At the TASK level, an O vacancy with added H near the interface of amorphous HfO2 on amorphous InGa3Zn2O8 (0.7 Å into the amorphous InGa3Zn2O8 from interface 1) (remark: one site in one model; the passivant doesn't stay bonded at the defect; its depth differs with its charge; the same calculation in HSE06 missed its lab check) shows an ε(+3/+1) − E_VBM, a-InGa3Zn2O8 of 2.45 eV.
According to TASK, O vacancy with added H near the amorphous Al2O3/amorphous InGa3Zn2O8 interface (5.2 Å into the amorphous Al2O3 from interface 1) (remark: one site in one model; the passivant doesn't stay bonded at the defect; the same calculation in HSE06 missed its lab check) has an ε(+3/+1) − E_VBM, a-InGa3Zn2O8 of 1.51 eV.